Calculated properties

| crystal | functional | remark | result |
|---|---|---|---|
| Sr0.5Pb0.5Zr0.75Ti0.25O3/lanthanum lutetium oxide interface grown on Sr0.5Pb0.5Zr0.75Ti0.25O3(001) | a dielectric-dependent hybrid+SOC | - | hole barrier from Sr0.5Pb0.5Zr0.75Ti0.25O3 into LaLuO3 0.338 eV; calculated band gap of Sr0.5Pb0.5Zr0.75Ti0.25O3 3.391 eV; calculated band gap of LaLuO3 6.577 eV |
| In0.9375Ga0.0625Sb/Cd0.75Mg0.25Te interface grown on InSb(110) | HSE06+SOC | a layer has next to no gap | hole barrier from In0.9375Ga0.0625Sb into Cd0.75Mg0.25Te 0.888 eV; calculated band gap of In0.9375Ga0.0625Sb 0.013 eV; calculated band gap of Cd0.75Mg0.25Te 1.637 eV |
| Sr0.5Pb0.5TiO3/silver tantalate interface grown on AgTaO3(001) | a dielectric-dependent hybrid+SOC | - | hole barrier from Sr0.5Pb0.5TiO3 into AgTaO3 0.531 eV; calculated band gap of Sr0.5Pb0.5TiO3 2.569 eV; calculated band gap of AgTaO3 3.324 eV |
| In0.1875Ga0.8125As0.75P0.25/Ge0.90625Sn0.09375 on Ge0.90625Sn0.09375(110) | HSE06+SOC | - | hole barrier from In0.1875Ga0.8125As0.75P0.25 into Ge0.90625Sn0.09375 -0.725 eV; calculated band gap of In0.1875Ga0.8125As0.75P0.25 1.143 eV; calculated band gap of Ge0.90625Sn0.09375 0.363 eV |
| strontium hafnate/barium stannate interface grown on SrHfO3(001) | a dielectric-dependent hybrid+SOC | - | hole barrier from SrHfO3 into BaSnO3 0.070 eV; calculated band gap of SrHfO3 6.437 eV; calculated band gap of BaSnO3 3.259 eV |
| KNb0.5Sb0.5O3/potassium niobate interface grown on KNb0.5Sb0.5O3(001) | a dielectric-dependent hybrid+SOC | - | hole barrier from KNb0.5Sb0.5O3 into KNbO3 -0.444 eV; calculated band gap of KNb0.5Sb0.5O3 4.527 eV; calculated band gap of KNbO3 2.909 eV |
| magnesium sulfide/In0.75Al0.25P interface grown on In0.75Al0.25P(110) | HSE06+SOC | - | hole barrier from MgS into In0.75Al0.25P -1.858 eV; calculated band gap of MgS 4.241 eV; calculated band gap of In0.75Al0.25P 1.958 eV |
| KNbO3/SrSnO3 on SrZr0.5Hf0.5O3(001) | a dielectric-dependent hybrid+SOC | - | hole barrier from KNbO3 into SrSnO3 0.819 eV; calculated band gap of KNbO3 2.698 eV; calculated band gap of SrSnO3 4.063 eV |
| In0.25Ga0.75As0.9375P0.0625/ZnS0.4375Se0.1875Te0.375 interface grown on GaAs(110) | HSE06+SOC | - | hole barrier from In0.25Ga0.75As0.9375P0.0625 into ZnS0.4375Se0.1875Te0.375 0.603 eV; calculated band gap of In0.25Ga0.75As0.9375P0.0625 1.044 eV; calculated band gap of ZnS0.4375Se0.1875Te0.375 2.109 eV |
| calcium stannate/KTa0.5Nb0.5O3 interface grown on SrTiO3(001) | a dielectric-dependent hybrid+SOC | - | hole barrier from CaSnO3 into KTa0.5Nb0.5O3 -0.635 eV; calculated band gap of CaSnO3 5.189 eV; calculated band gap of KTa0.5Nb0.5O3 3.378 eV |
| MgS0.875Se0.125/GaP0.5Sb0.5 interface grown on Si0.03125Ge0.96875(110) | HSE06+SOC | - | hole barrier from MgS0.875Se0.125 into GaP0.5Sb0.5 -2.797 eV; calculated band gap of MgS0.875Se0.125 4.237 eV; calculated band gap of GaP0.5Sb0.5 1.034 eV |
| barium zirconate/BiLu0.25Y0.75O3 interface grown on BaZrO3(001) | a dielectric-dependent hybrid+SOC | - | hole barrier from BaZrO3 into BiLu0.25Y0.75O3 -1.131 eV; calculated band gap of BaZrO3 5.163 eV; calculated band gap of BiLu0.25Y0.75O3 3.613 eV |
| KTa0.25Sb0.75O3/La0.5Bi0.5Al0.25Lu0.75O3 interface grown on KTa0.25Sb0.75O3(001) | a dielectric-dependent hybrid+SOC | - | hole barrier from KTa0.25Sb0.75O3 into La0.5Bi0.5Al0.25Lu0.75O3 -1.796 eV; calculated band gap of KTa0.25Sb0.75O3 3.131 eV; calculated band gap of La0.5Bi0.5Al0.25Lu0.75O3 3.662 eV |
| BiSc0.75In0.25O3/Sr0.5Pb0.5SnO3 on BiSc0.75In0.25O3(001) | a dielectric-dependent hybrid+SOC | - | hole barrier from BiSc0.75In0.25O3 into Sr0.5Pb0.5SnO3 0.316 eV; calculated band gap of BiSc0.75In0.25O3 3.490 eV; calculated band gap of Sr0.5Pb0.5SnO3 3.318 eV |
| β-Ga2O3/β-In0.25Ga1.75O3 interface grown on β-Ga2O3(001) | a dielectric-dependent hybrid+SOC | this method failed a lab check: barrier for holes | hole barrier from β-Ga2O3 into β-In0.25Ga1.75O3 -0.010 eV |
| Ge0.90625Sn0.09375/GaAs0.4375P0.4375Sb0.125 interface grown on GaAs(110) | HSE06+SOC | - | hole barrier from Ge0.90625Sn0.09375 into GaAs0.4375P0.4375Sb0.125 0.758 eV; calculated band gap of Ge0.90625Sn0.09375 0.366 eV; calculated band gap of GaAs0.4375P0.4375Sb0.125 1.458 eV |
| Sr0.5Ca0.5SnO3/LaAl0.25In0.75O3 interface grown on LaAl0.25In0.75O3(001) | a dielectric-dependent hybrid+SOC | - | hole barrier from Sr0.5Ca0.5SnO3 into LaAl0.25In0.75O3 -0.856 eV; calculated band gap of Sr0.5Ca0.5SnO3 4.445 eV; calculated band gap of LaAl0.25In0.75O3 5.284 eV |
| zinc telluride/InAs0.6875P0.3125 interface grown on GaSb(110) | HSE06+SOC | - | hole barrier from ZnTe into InAs0.6875P0.3125 -0.036 eV; calculated band gap of ZnTe 1.953 eV; calculated band gap of InAs0.6875P0.3125 0.421 eV |
| Ba0.5Sr0.5HfO3/YLuO3 interface grown on Ba0.5Sr0.5HfO3(001) | a dielectric-dependent hybrid+SOC | - | hole barrier from Ba0.5Sr0.5HfO3 into YLuO3 -0.695 eV; calculated band gap of Ba0.5Sr0.5HfO3 6.000 eV; calculated band gap of YLuO3 6.218 eV |
| In0.125Ga0.875N/Al0.0625Ga0.9375N on GaN(0001) | HSE06+SOC | this method failed a lab check: barrier for holes | hole barrier from In0.125Ga0.875N into Al0.0625Ga0.9375N 0.191 eV |
| magnesium sulfide/In0.3125Ga0.6875P interface grown on GaAs(110) | HSE06+SOC | - | hole barrier from MgS into In0.3125Ga0.6875P -2.205 eV; calculated band gap of MgS 4.532 eV; calculated band gap of In0.3125Ga0.6875P 1.924 eV |
| β-Al0.25In0.25Ga1.5O3/β-Al1.25Ga0.75O3 on β-Al0.25Ga1.75O3(010) | a dielectric-dependent hybrid+SOC | this method failed a lab check: barrier for holes | hole barrier from β-Al0.25In0.25Ga1.5O3 into β-Al1.25Ga0.75O3 0.071 eV |
| Al0.6875Ga0.3125N/Al0.5Ga0.5N interface grown on GaN(0001) | HSE06+SOC | this method failed a lab check: barrier for holes | hole barrier from Al0.6875Ga0.3125N into Al0.5Ga0.5N -0.080 eV |
| AlP0.625Sb0.375/germanium interface grown on Ge(110) | HSE06+SOC | - | hole barrier from AlP0.625Sb0.375 into Ge -0.769 eV; calculated band gap of AlP0.625Sb0.375 1.252 eV; calculated band gap of Ge 0.716 eV |